compound & symmetry & method & G [GPa] & Young's modulus [GPa] \\
\hline
InTeI & P21/c, #14 & r2SCAN+rVV10 & 7 & 18 \\
CsY3F10 & Fm-3m, #225 & r2SCAN+rVV10 & 48 & 124 \\
CeZr2N4 & C2/m, #12 & r2SCAN & 100 & 256 \\
PbCu6MnW8O32 & C2, #5 & r2SCAN+U & 35.8 & 98.8 \\
NiPd3Ge3As & Pm, #6 & r2SCAN & 49 & 132 \\
Hf2Zr5B4N4 & R-3m, #166 & PBEsol & 171 & 416 \\
V2SiO4 & Pnma, #62 & r2SCAN+U & 69 & 178 \\
RbTa8C4Se8 & P-3m1 & r2SCAN & 24 & 61 \\